Crystal & Space group & Case & Method & Remark & Result \\
\hline
MgRb$_{2}$Sb$_{2}$Sr & P$\bar{4}$m2, tetragonal & - & PET-OMAD-S (machine-learned potential) & without LO-TO splitting & highest phonon wavenumber at q = 0 (without LO–TO splitting) 184 cm^-1 \\
TaSi5C6 & P3m1 & - & rSCAN & - & near-Fermi-level density of states (DOS, window half-width ≈ 0.4 eV) 0.173 states/eV per atom \\
AlGaN$_{2}$ & P3m1, trigonal & +2.4% (10$\bar{1}$0) biaxial strain & SevenNet-l3i5+D3(BJ) (machine-learned potential) & - & energy relative to the unstrained structure 14.15 meV atom⁻¹; average in-plane stress (tensile positive) 8.437 GPa \\
Cs2H2S & C2/c & - & GGA-PBEsol & doubtful & directionally averaged hole effective mass (harmonic mean) 1.847 m₀ \\